Calculated properties

formula; system; functional; remark; result
β-Si3N4(0001) surface terminated with 6.0 NH2 and 6.0 NH per nm²; band of the wag of NH2 bonded to Hf and Si (one mode per cell) at the reacting site after the step N-H* + Hf(NEtMe)4 → N-Hf(NEtMe)3* + HNEtMe, 1.5 nm² cell; DFT-PBEsol; "not checked against measurements; the product may have lower forms; rough, from few k-points"; in-plane IR intensity per cell (x + y) 200 km/mol
hydroxylated α-Al2O3(0001) (15.3 bridging OH/nm²); "band of the antisymmetric deformation of CH3 bonded to C (mixed with the antisymmetric deformation of CH3 bonded to O; 4 modes per cell) at the reacting site after the step O-H* + Hf(MeCp)2Me(OMe) → O-Hf(MeCp)2(OMe)* + CH4, 1.4 nm² cell"; rev-vdW-DF2; "not checked against measurements; the product may have lower forms"; IR band intensity per simulation cell (electric field along the surface normal) 8.6 km/mol
otherwise H-terminated Si(110); band of the Si-H stretch of SiH bonded to Ge and two Si (one mode per cell) at the reacting site after the step Si2H6(g) → Si2H5* + H* (at two bonded surface atoms (bare Ge and bare Ge)), 1.3 nm² cell; DFT-PBEsol; "not checked against measurements; the product may have lower forms"; IR band intensity per simulation cell (electric field along the surface normal) 3.6 km/mol
amorphous SiO2 with 4.1 OH/nm²; "band of the Si-C stretch of CH2 bonded to C and Si (mixed with the skeletal bend at Si bonded to C, two Cl and O; one mode per cell) at the reacting site after the step O-H* + Si(nPr)Cl3 → O-Si(nPr)Cl2* + HCl, 1.5 nm² cell"; DFT-PBEsol; "not checked against measurements; one small patch, and a learned potential made the glass; the product may have lower forms"; IR band intensity per simulation cell (electric field along the surface normal) 1.4 km/mol
(-111) facet of monoclinic HfO2 hydroxylated to 2.3 terminal and 2.3 bridging OH sites per nm²; band of the bend of OH bonded to Hf (one mode per cell) at the reacting site before the step OH* + CF3COOH → O2CCF3* + H2O, 1.3 nm² cell; DFT-PBEsol; not checked against measurements; IR band intensity per simulation cell (electric field along the surface normal) 18 km/mol
dimerized 2×1 (100) surface of Si0.5Ge0.5 with one hydrogen atom chemisorbed on each dimer atom; band of the Si-H stretch of SiH bonded to two Ge and Si (one mode per cell) at the reacting site after the step Si-H* + Hf(NMe2)4 → Si-Hf(NMe2)3* + HNMe2, 1.2 nm² cell; DFT-PBEsol; "not checked against measurements; one random arrangement of the alloy; the product may have lower forms; rough, from few k-points"; in-plane IR intensity per cell (x + y) 37 km/mol
GaN(10-10), with one F on each top Ga and one H on each top N; band of the bend of NH bonded to three Ga (12 modes per cell), 1.0 nm² cell; r2SCAN+rVV10; not checked against measurements; IR band intensity per simulation cell (electric field along the surface normal) 11 km/mol
(NH2 + H)/AlN(10-10) at full coverage (one NH2 atop each surface Al, one H atop each surface N); band of the N-H stretch of hydrogen-bonded NH bonded to three Al (one mode per cell) at the reacting site after the step N-H* + HfCl4 → N-HfCl3* + HCl, 0.9 nm² cell; DFT-PBEsol; "not checked against measurements; the product may have lower forms; rough, from few k-points"; in-plane IR intensity per cell (x + y) 590 km/mol